Simulation summary

At the HSE06 on r2SCAN geometries level, an O atom (bonded to 1 In and 2 Ga at 1.82 to 2.16 Å) in glassy InGaZnO4 (quenched sample no. 7, free of defects) (remark: such values missed their lab check; a learned potential made the glass) shows a quadrupole coupling C_Q of ¹⁷O of 5.44 MHz.